Calculated properties

Compound & System & Method & Remark & (-3/-4) CTL above the VBM [eV] & (-3/-4) CTL below the CBM [eV] \\
\hline
monoclinic HfO2 & hafnium-site osmium (Os_Hf), net spin 1 μB at charge -3 and 0 μB at charge -4, in a metastable form at charge -3 & DFT-r2SCAN & one charge is never the lowest (negative U); this method missed its lab check & 3.47 & 1.11 \\